Computed values

Calculations on an In atom (bonded to 6 O; 3.85 Å from the defect) at an O vacancy (charge +2; the missing O was bonded to 4 In; nearest metals In at 2.3 Å, In at 2.4 Å, In at 2.5 Å, In at 2.8 Å and In at 3.0 Å) in amorphous oxide of In and Ga in the atomic ratio 2:1 with HSE06 on r²SCAN geometries (remark: such values missed their lab check, which had only other elements; a learned potential made the glass; the sign means little, as η is near 1) yield a ¹¹⁵In NQCC (C_Q) of -274 MHz.
Calculations on an In atom (bonded to 6 O at 2.09 to 2.37 Å) in amorphous oxide of In and Zn in the atomic ratio 1:3 (pristine, quenched model 6) with HSE06 on r²SCAN geometries (remark: such values missed their lab check, which had only other elements; a learned potential made the glass; the sign means little, as η is near 1) yield a ¹¹⁵In NQCC (C_Q) of 241 MHz.
Calculations on an In atom (with a share of the trapped electrons; neighbours O at 2.11, 2.13, 2.16 and 2.40 Å; nearest metal In at 2.86 Å; 1.75 Å from the defect) at an O vacancy with one H 3.2 Å away (charge -1; as H on metal; the missing O was bonded to 4 In; the metals nearest to the vacant site are In at 1.8 Å, In at 1.8 Å, In at 2.4 Å, In at 3.8 Å and In at 3.8 Å) in amorphous oxide of In and Ga in the atomic ratio 3:1 with DFT-r2SCAN (remark: such values missed their lab check, which had only other elements; a learned potential made the glass; metals trap two of the electrons, and in HSE06 such forms are almost never as stable as charge +1) yield a ¹¹⁵In NQCC (C_Q) of -330 MHz and an asymmetry parameter of the nuclear quadrupole interaction of 0.68.
With DFT-r2SCAN, we obtain for an In atom (bonded to 5 O; to 6 O without the defect; 3.19 Å from the defect) at interstitial H (charge +1; as a hydroxyl; nearest metals Zn at 2.6 Å, In at 2.7 Å, In at 3.0 Å, In at 3.0 Å and In at 3.0 Å) in amorphous In-Ga-Zn oxide (In:Ga:Zn = 2:1:1) (remark: such values missed their lab check, which had only other elements; a learned potential made the glass; includes a lasting rearrangement of the glass) a ¹¹⁵In NQCC (C_Q) of 260 MHz and an asymmetry parameter of the nuclear quadrupole interaction of 0.85.
With HSE06 on r²SCAN geometries, we obtain for an In atom (bonded to 6 O; 3.96 Å from the defect) at two interstitial H from a split H2 (charge 0; as one H on metal and a hydroxyl; the metals nearest to either H are Zn at 1.6 Å, In at 2.7 Å, In at 2.8 Å, Zn at 2.8 Å and In at 3.1 Å) in a-InGaZnO (In:Ga:Zn = 2:1:2) (remark: such values missed their lab check, which had only other elements; a learned potential made the glass) a ¹¹⁵In NQCC (C_Q) of -177 MHz.
With DFT-r2SCAN, we obtain for an In atom (bonded to 5 O at 2.04 to 2.27 Å) in a-InGaZnO (In:Ga:Zn = 1:4:1) (pristine, quenched model 7) (remark: such values missed their lab check, which had only other elements; a learned potential made the glass; the sign means little, as η is near 1) a ¹¹⁵In NQCC (C_Q) of -106 MHz and an asymmetry parameter of the nuclear quadrupole interaction of 0.92.
Calculations on an In atom (bonded to 4 O; to 5 O without the defect; 2.68 Å from the defect) at interstitial H (charge -1; as H on metal; nearest metals Ga at 1.8 Å, In at 2.0 Å, In at 2.7 Å, Ga at 3.2 Å and In at 3.4 Å) in amorphous oxide of In and Ga in the atomic ratio 1:2 with LAK on r²SCAN geometries (remark: such values missed their lab check, which had only other elements; a learned potential made the glass; usually not the lowest form at this charge) yield a ¹¹⁵In NQCC (C_Q) of 386 MHz.
Calculations on an In atom (neighbours O at 2.03, 2.14, 2.16, 2.23 and 2.24 Å; nearest metal Ga at 2.95 Å; 2.18 Å from the defect) at an O vacancy (charge +2; the missing O was bonded to 2 In and 1 Ga; nearest metals In at 2.2 Å, Ga at 2.8 Å, In at 3.0 Å, Zn at 3.2 Å and Ga at 3.3 Å) in a-InGaZnO (In:Ga:Zn = 1:3:2) with LAK on r²SCAN geometries (remark: such values missed their lab check, which had only other elements; a learned potential made the glass) yield a ¹¹⁵In NQCC (C_Q) of 371 MHz and an asymmetry parameter of the nuclear quadrupole interaction of 0.72.
With LAK on r²SCAN geometries, we obtain for an In atom (with a share of the trapped electrons; neighbours O at 2.15, 2.16, 2.22 and 2.22 Å; nearest metal In at 2.73 Å; 2.15 Å from the defect) at an O vacancy holding one H (charge -1; as H on metal; the missing O was bonded to 3 In and 1 Ga; nearest metals In at 2.0 Å, Ga at 2.1 Å, In at 2.2 Å, In at 2.2 Å and Zn at 3.3 Å) in a-InGaZnO (In:Ga:Zn = 3:1:2) (remark: such values missed their lab check, which had only other elements; a learned potential made the glass; it may ionize in a larger cell; metals trap two of the electrons, and in HSE06 such forms are almost never as stable as charge +1) a ¹¹⁵In NQCC (C_Q) of -264 MHz and an asymmetry parameter of the nuclear quadrupole interaction of 0.54.
Calculations on an In atom (bonded to 6 O; 3.83 Å from the defect) at an O vacancy with one H 3.4 Å away (charge -1; as H on metal; the missing O was bonded to 1 In, 1 Ga and 2 Zn; the metals nearest to the vacant site are In at 1.4 Å, In at 2.1 Å, In at 2.1 Å, Zn at 3.0 Å and Ga at 3.4 Å) in a-InGaZnO (In:Ga:Zn = 4:2:3) with HSE06 on r²SCAN geometries (remark: such values missed their lab check, which had only other elements; a learned potential made the glass; metals trap two of the electrons, and in HSE06 such forms are almost never as stable as charge +1) yield a ¹¹⁵In NQCC (C_Q) of -291 MHz.
Calculations on an In atom (bonded to 5 O; to 6 O without the defect; 2.41 Å from the defect) at an O vacancy (charge +2; the missing O was bonded to 3 In and 1 Zn; nearest metals In at 2.2 Å, Zn at 2.4 Å, In at 2.4 Å, In at 2.5 Å and Zn at 2.8 Å) in a-InGaZnO (In:Ga:Zn = 2:1:3) with LAK on r²SCAN geometries (remark: such values missed their lab check, which had only other elements; a learned potential made the glass) yield a ¹¹⁵In NQCC (C_Q) of 307 MHz.
Calculations on an In atom (bonded to 6 O; 2.74 Å from the defect) at interstitial H (charge +1; as a hydroxyl; nearest metals Ga at 2.5 Å, In at 2.6 Å, Ga at 2.6 Å, In at 2.7 Å and In at 2.8 Å) in a-InGaZnO (In:Ga:Zn = 3:2:1) with LAK on r²SCAN geometries (remark: such values missed their lab check, which had only other elements; a learned potential made the glass) yield a ¹¹⁵In NQCC (C_Q) of 197 MHz.